Simulation summary

S substituting for Ti at the coincidence interface of C54 TiSi2(001) with Ru(0001), substituting on the most open Ti site, one solute atom per 0.79 nm², matched at 1:3 surface cells, rotated by 29.9°, Ru strained by 2% and 1.4%, with a the shortest axis and c the longest by DFT (r2SCAN) (remark: not checked against measurements; an idealized interface, with no sites tried inside the Ru) → segregation energy from a substitutional site in bulk TiSi2 (negative if bound) -0.29 eV
Zn_Ti at the (011) twin boundary in C54 TiSi2, Γ = 1/1.13 atoms/nm², orthorhombic axes labelled so that a < b < c by DFT (r2SCAN) (remark: not checked against measurements) → segregation energy from a substitutional site in bulk TiSi2 (negative if bound) (most stable site) -0.64 eV
Cl substituting for Si at the metastable form of the coincidence interface of C54 TiSi2(001) with N-terminated wurtzite AlN(000-1), solute density one per 0.79 nm², 4:9 coincidence cell, 0.1° rotation, AlN strained by 2.5% and 1.9%, cell setting with a shortest and c longest by DFT (PBEsol) (remark: not checked against measurements; an idealized interface, with no sites tried inside the AlN; the clean interface may be only metastable; the solute relaxes over 1 Å off that site) → segregation energy from a substitutional site in bulk TiSi2 (negative if bound) (most stable site) -1.61 eV
Cl substituting for Ti at the metastable form of the coincidence interface of C54 TiSi2(001) with N-terminated TiN(111), substituting on the most open Ti site, one solute atom per 1.38 nm², matched at 7:19 surface cells, rotated by 4.2°, TiN strained by -3.1% and -3.6%, with a the shortest axis and c the longest by DFT (r2SCAN) (remark: not checked against measurements; an idealized interface, with no sites tried inside the TiN; the clean interface may be only metastable) → segregation energy from a substitutional site in bulk TiSi2 (negative if bound) -1.95 eV